Computed values

C1 Mo2 Zn1 (space group R-3m); r2SCAN; density of states N(E) averaged over approximately E_F ± 0.2 eV: 0.681 states/eV per atom; average Fermi velocity: 3.912 10⁵ m/s
Ni6 Ta1 V1 (space group Pmm2), +2.4% biaxial strain in the (010) plane; r2SCAN; volume per atom: 11.8 A^3/atom
Fe3 Pt1 (space group P2/m); PBEsol+SOC; magnetization M: 2.10 Bohr magnetons per atom [experimental value: Fe3 Pt1 (Cu3Au (L1_2) type, ordered, Pm-3m): saturation moment per atom = 2.2 μB (extrapolated to 0 K, magnetization)]
Mg2 O7 Ta2 (space group C2/m); WC (remark: doubtful: it includes the strain energy of another functional's geometry); ΔH_f: -2.88 eV atom⁻¹